| crystal | symmetry | functional | formation enthalpy [eV atom⁻¹] |
|---|---|---|---|
| CoLa4Sb | P21/m | r2SCAN | -0.50 |